Crystal	Case	Method	Remark	Integral adsorption energy per H atom relative to ½ H₂(g), negative if exothermic [eV]
layer of atomically adsorbed H on the Ti₅Si₃(0001) face terminated by both Si and Ti	10.4 H atoms/nm²	BEEF-vdW on rescaled rev-vdW-DF2 geometries	the same calculation in rev-vdW-DF2 missed its lab check on pure metals	-0.23
adsorbed atomic H layer on the Pd(111) face	15.1 H atoms/nm²	RPBE on rescaled rev-vdW-DF2 geometries	the same calculation in rev-vdW-DF2 missed its lab check on pure metals	-0.36
adsorbed atomic H layer on the Mo(100) face	15.1 H atoms/nm²	BEEF-vdW on rescaled rev-vdW-DF2 geometries	the same calculation in rev-vdW-DF2 missed its lab check on pure metals	-0.46